Within HISS, Mg on Si's site next to Si on C's site in 4H-SiC in P63mc (on the hexagonal site of Si and the quasi-cubic site of C, net spin 2 μB at charge +2 and 1 μB at charge +1, in a metastable form at charge +2) (remark: it has rearranged away from the named sites; one charge is never the lowest (negative U); such values missed their lab check) is found to have a vertical PL energy, conduction band electron captured by the defect at q = +2 of 1.74 eV, a vertical excitation energy from the defect level to the CBM, initial charge state +1 of 3.31 eV, a vertical luminescence energy for valence-band hole capture, initial defect charge +1 of 0.37 eV and a Franck-Condon photoionization energy for hole release from charge +2 of 1.94 eV. Within RPBE//rev-vdW-DF2, HCOOH* → COOH* + H* on acac-precovered Mo(110) (2.3 acac/nm²) (1.75 nm² cell, acac: acetylacetonate) (remark: the layer has a lower arrangement that the search missed; the saddle is mainly another motion than the bond's breaking; the clean surface's cell may differ in width) is found to have a transition-state destabilization relative to the clean surface, both energies referenced to the gas (positive = less stable) of 0.53 eV. Within DFT (r2SCAN), an In atom (bonded to 5 O and 1 H; to 6 O without the defect; 2.08 Å from the defect) at an O vacancy holding one H (charge -1; as H on metal; the missing O was bonded to 2 In and 2 Zn; nearest metals Zn at 1.8 Å, In at 2.3 Å, In at 2.4 Å, Zn at 2.7 Å and Zn at 3.6 Å) in a-In-Zn-O (cation ratio In:Zn = 1:5) (remark: not checked against measurements; a learned potential made the glass; it may ionize in a larger cell; metals trap two of the electrons, and in HSE06 such forms are almost never as stable as charge +1; without the cell's charged background, about 0.2 eV higher per unit of positive charge; with the core hole its sign may differ) is found to have an initial-state contribution to the In 1s binding energy shift from the average over In atoms in the defect-free film of 0.19 eV and an initial-state In 1s core-level shift (CLS) from the same atom's binding energy in the pristine structure of -0.04 eV. Within DFT (r2SCAN), a Zn atom (bonded to 4 O at 1.89 to 2.12 Å) in a-Ga-Zn-O (cation ratio Ga:Zn = 2:1) (pristine structure from quench run 6) (remark: such values missed their lab check; a learned potential made the glass; the sign means little, as η is near 1) is found to have an electric quadrupole interaction constant C_Q(⁶⁷Zn) of 17.7 MHz and an asymmetry η$_{Q}$ of the quadrupole coupling tensor of 0.93.